We ran r²SCAN on Sr4ZnSi3 in Pmm2 and found that its ΔEf is -0.45 eV per atom.
When Ag(NH3)CN in Pbcm is calculated with r2SCAN+rVV10, the ΔEf is -0.05 eV per atom.
We ran r²SCAN on La2NHTe in I-4m2 and found that its ΔEf is -1.59 eV per atom.
We ran r²SCAN on InGaSn in I4mm and found that its ΔEf is 0.14 eV per atom.
When LiSrHg2F8 in P-1 is calculated with r²SCAN, the ΔEf is -2.36 eV per atom.
We ran r²SCAN on BaPdSi in P213 and found that its ΔEf is -0.80 eV per atom.
When ScZr2Ge2 in P4/mbm is calculated with r²SCAN, the ΔEf is -0.87 eV per atom.
When CsHgPuS3 in Cmcm is calculated with r2SCAN+rVV10, the ΔEf is -1.41 eV per atom.
When Sc2Rh6B in Fm-3m is calculated with r²SCAN, the ΔEf is -0.81 eV per atom.
When YRu2RhC in P4/mmm is calculated with r²SCAN, the ΔEf is -0.33 eV per atom.
We ran r²SCAN on LaSc2Zn in P4/mmm and found that its ΔEf is -0.15 eV per atom.
When CaHf4Rh5 in P4/mmm is calculated with r²SCAN, the ΔEf is -0.86 eV per atom.